Computed values

Task: estimate the r²SCAN result for the (103) surface of TaNi2 (space group I4/mmm) (no spin).
Answer: work function Φ 4.66 eV

Q: What does r²SCAN give for the (0 0 1) surface plane of orthorhombic Ca₂InN (calcium indium nitride) (space group No. 63)?
A: The work function Φ is 3.33 eV.

Task: estimate the r²SCAN result for the (2 1 5) surface plane of tetragonal Dy₅AuTl₄ intermetallic (space group No. 123).
Answer: work function Φ 3.37 eV

Task: estimate the r²SCAN result for the (0 0 1) surface plane of tetragonal Ti₄WN₄ (titanium tungsten nitride) (space group No. 87).
Answer: work function Φ 3.03 eV

Q: What does r²SCAN give for monoclinic FeGe(5 1 0)?
A: The work function Φ is 4.42 eV.

Task: estimate the r²SCAN result for the (101̄1) surface plane of hexagonal TbNb₆Sn₆ intermetallic (space group No. 191).
Answer: work function Φ 4.32 eV

Task: estimate the r²SCAN result for the (210) surface of Mo5Mn (space group P4/mmm).
Answer: work function Φ 4.06 eV

Task: estimate the r²SCAN result for the (111) surface of La5Pt2 (space group C2/c).
Answer: work function Φ 2.66 eV